Simulation summary

Within r²SCAN+U, CoAl₃O₆ (#167) is found to have a compression modulus of 259 GPa.
Within r2SCAN, CoNi₂H (#164) is found to have a compression modulus of 217 GPa.